Simulation summary

PET-OMat-S (machine-learned potential) predicts that Ca3BSbO3 in No. 194 has a compression modulus of 58 GPa.
r²SCAN+D3(BJ) predicts that Ca2AlGaSb2O10 in No. 5 has an average ε_∞ of 3.362 and a directionally averaged long-wavelength refractive index of 1.833.
DFT-r2SCAN predicts that Hf2GeN4 in No. 122 (+2.4% uniaxial strain along [001]) has a calculated band gap of 2.18 eV.
DFT-PBEsol gives AcHgO6I in No. 149 (+3% biaxial strain in the (0001) plane, other dimensions held) a lowest zone-centre optic mode frequency (negative when imaginary) of 41.44 1/cm.